Compound & Space group & System & Theory & Result \\
\hline
scheelite-type NaO₄I & - & +0.5% (001) biaxial strain & PET-OMAD-S (machine-learned potential) & energy relative to the unstrained cell 0.114 meV/atom; mean in-plane stress, positive in tension 0.250 GPa \\
AlAsSiS & P3m1, no. 156 & - & LAK & mean electron effective mass 0.56 m_e \\
C₂₀H₁₀N₂ & P-1, no. 2 & under an applied pressure of 2 GPa & PET-OMat-S+D3(BJ) (machine-learned potential) & lowest optical phonon at the zone centre (negative if imaginary) 65.22 cm⁻¹ \\
Sr₂Mn₄PbSi₃ & Amm2, no. 38 & - & PET-OMat-S (machine-learned potential) & formation energy -0.19 eV/atom \\